Calculated properties

AlAg2Pt2As (P4mm, #99) by PET-OMAD-S (machine-learned potential) => E_form -0.23 eV per atom
Mn4YLa3Si4 (P4mm, #99) by PBE => E_form -0.51 eV per atom
Al6N5As (Cm, #8) by PBE => E_form -1.14 eV per atom
ReSSe (R3m) by r2SCAN (remark: doubtful: it includes the strain energy of another functional's geometry) => E_form -0.23 eV per atom
Ge2SSe3 (P3m1) by PBE+D3(BJ) => E_form -0.19 eV per atom
HfMgCu2S4 (P-3m1, #164) by MACE-MPA-0 (machine-learned potential) => E_form -0.79 eV per atom
Nb2SSe2Te (P3m1), P3m1 order with 27% unlike pairs by r2SCAN+D3(BJ) => E_form -0.92 eV per atom
Pb2ZrTiO6 (R3m) by BLYP => E_form -2.64 eV per atom
Fe5Mg2GeC2 (P4/mbm, #127) by PBE => E_form 0.03 eV per atom
InSb3Se2Te4 (R3m, #160) by SevenNet-0+D3(BJ) (machine-learned potential) => E_form -0.25 eV per atom
PbZnCd3SeTe4 (C222, #21) by PET-OMat-S (machine-learned potential) => E_form -0.41 eV per atom
InScO3 (R-3) by MACE-MPA-0 (machine-learned potential) => E_form -2.69 eV per atom
Cd2PCl (P3m1, #156) by PBE+D3(BJ) => E_form -0.34 eV per atom
CsVBr3 (P63/mmc) by SevenNet-l3i5 (machine-learned potential) => E_form -1.35 eV per atom
BiSb3Se4Te2 (R3m, #160) by LDA (remark: doubtful: it includes the strain energy of another functional's geometry) => E_form -0.27 eV per atom
LiCdIn2 (F-43m) by revPBE => E_form -0.11 eV per atom
PbSiH8 (Amm2) by r2SCAN (remark: doubtful: it includes the strain energy of another functional's geometry) => E_form 0.34 eV per atom
high-pressure rhombohedral KO3Cl by MACE-MPA-0 (machine-learned potential) (remark: doubtful: it relaxed to a cell whose proportions differ from the given one's by over 8%) => E_form -0.93 eV per atom; vs measured: KO3Cl (P21/m): formation enthalpy -95.1 kcal/mol (single crystal, 298 K)
Al5InP6 (Cm, #8) by revPBE (remark: doubtful: it includes the strain energy of another functional's geometry) => E_form -0.56 eV per atom
ordered Rb0.5Li0.5S (P3m1, #156) by PBE (remark: doubtful: it includes the strain energy of another functional's geometry) => E_form -0.73 eV per atom
Ti2Sc3N3O4 (Immm, #71) by PBEsol => E_form -2.32 eV per atom
ordered PbHf0.5Zr0.5O3 (I4mm, #107) by LDA (remark: doubtful: it includes the strain energy of another functional's geometry) => E_form -2.81 eV per atom
CrGa4 (Im-3m) by PBEsol => E_form -0.16 eV per atom
ZnPb4Se5 (I4/mmm, #139) by PBEsol => E_form -0.46 eV per atom
Ge2Si (Pmn21, #31) by LDA => E_form 0.02 eV per atom
GeHfCSn (R3m, #160) by MACE-MPA-0 (machine-learned potential) (remark: doubtful: it includes the strain energy of another functional's geometry) => E_form 0.13 eV per atom
SnPdCuAg (Pm, #6) by r2SCAN => E_form -0.14 eV per atom
InKAg2F6 (Fm-3m, #225) by PBEsol => E_form -1.70 eV per atom
MoReP2 (P-3m1) by LDA => E_form -0.44 eV per atom
IrBC (P63mc) by optB86b-vdW (remark: doubtful: it includes the strain energy of another functional's geometry) => E_form 0.38 eV per atom
Ca4AlBi (P4mm) by PET-MAD-S 1.6 (machine-learned potential) => E_form -0.50 eV per atom
vacancy-ordered double perovskite Cs2PbCl6 (Fm-3m) by r2SCAN+rVV10 (remark: doubtful: it includes the strain energy of another functional's geometry) => E_form -1.68 eV per atom